Simulation summary

## hydroxylated bixbyite Y2O3(111), with 3.1 bridging OH per nm², surface Y atom (bonded to 5 O, and to O of the adsorbate; 1.2 Å below the adsorbate-free surface's top heavy atom) beside the adsorbed product of the step OH* + CF3COOH → O2CCF3* + H2O, coverage 0.52 per nm²
HSE06 ΔSCF on r2SCAN+rVV10 geometries results
remark: its lab check passed, but had no case like this; the product may have lower forms; less sure for a transition metal in a compound
binding energy offset of the yttrium 3d5/2 photoemission peak from the substrate's own peak: 0.70 eV